First-principles data

- Sc2Pt3Si2 (Pbam): DFT-PBEsol E_f -1.25 eV/atom